Computed values

Crystal; Space group; Theory; Remark; Energy of mixing ΔE_mix (reference states: RuAl and PtAl, both in space group Pm-3m) [meV/atom]
cubic Ru3Pt5Al8; Pm-3m; HSE06 hybrid DFT; doubtful: it includes the strain energy of another functional's geometry; -103.4